Task: estimate the GGA-PBEsol result for wurtzite-type GaN with zinc substituted on 16.7% and germanium on 16.7% of the cation sites (zero stress, one Ga₃₂Zn₈Ge₈N₄₈ special quasirandom structure (SQS), single-domain) (remark: the same calculation in r2SCAN+rVV10 missed its lab check).
Answer: d33 2.6 pm/V, d31 -1.4 pm/V, d15 -3.3 pm/V and substrate-clamped piezoelectric response d33,f along c 1.88 pm/V

Task: estimate the RPBE//rev-vdW-DF2 result for NiO(Me-amd)* → Ni(Me-amd)* + O* on Ni(111) (Me-amd: N,N'-dimethylacetamidinate) (remark: this method puts whole depositions too far uphill).
Answer: reaction energy with each species adsorbed separately -0.07 eV

Task: estimate the HSE06 on r2SCAN geometries result for an In atom (bonded to 6 O at 2.07 to 2.36 Å) in a-In–Ga–Zn–O with cation ratio In:Ga:Zn = 2:1:3 (pristine, quenched model 1) (remark: such values missed their lab check, which had only other elements; a learned potential made the glass).
Answer: quadrupole coupling constant C_Q of ¹¹⁵In -232 MHz

Task: estimate the ωB97M-V/C-PCM//B3LYP-D4 result for the aqueous reaction H3PO4 + H8O13Si8 (SMILES O[Si]12O[SiH]3O[SiH]4O[SiH]5O[SiH](O3)O[SiH](O[SiH](O5)O[SiH](O4)O1)O2) → H11O17PSi8 (SMILES O=P(O)(O)O[Si]1(O)O[SiH]2O[SiH]3O[SiH](O)O[SiH]4O[SiH](O3)O[SiH](O2)O[SiH](O4)O1) (undissociated solutes at 1 mol L⁻¹ in pure water, no explicit solvent molecules) (remark: checked against only a few measurements).
Answer: Δ_rG(25 °C) 28.9 kJ/mol

Task: estimate the r²SCAN result for an O atom (neighbours In at 2.08 Å (which has 5 O), In at 2.14 Å (6 O), In at 2.18 Å (6 O), In at 2.41 Å (6 O)) in In₂O₃ (amorphous) (pristine, quenched model 1) (remark: not checked against measurements; a learned potential made the glass).
Answer: O 1s BE shift (initial state only) vs. mean O BE of the defect-free film 0.79 eV

Task: estimate the r2SCAN-D4//ωB97X-D3(BJ) result for the gas-phase ion-pair formation e⁻ + triaz → (CH3)2CHNNNC(CH3)2⁺ + H⁻ + e⁻ (parent molecule: the neutral radical of the 1,3-diisopropyltriazenido ligand) (remark: not checked against measurements).
Answer: thermochemical threshold at 0 K 8.52 eV

Q: What does r2SCAN+rVV10 give for a gain peak (mostly the symmetric C-H stretch of CH3 bonded to N) in the infrared difference spectrum (after less before, reacting groups only, field normal to the surface, 20 cm-1 line width) of the step SiMe3(NMe2) → SiMe3* + NMe2* on bare AlN(10-10) (0.9 nm² cell) (remark: not checked against measurements; the product may have lower forms)?
A: The integrated absorption intensity A gained per cell, as for one IR line of equal height is 13 km/mol.

Q: What does HSE06-D3(BJ)//r2SCAN+rVV10 give for the reaction O-H* + Mo(PhEt)2 → O-Mo(PhEt)(PhEt·H)* (Mo(PhEt)2 = bis(ethylbenzene)molybdenum) on a-Al₂O₃ with a surface OH coverage of 7.2 per nm² (2.22 nm² supercell) (remark: r2SCAN+rVV10 missed its lab check on barriers; a lower path may exist; one patch of a glass that a learned potential made; other bonds change too; the slab has a lower form)?
A: The activation energy from the adsorbed state is 1.63 eV and the transition-state energy relative to the separated reactants is 0.36 eV.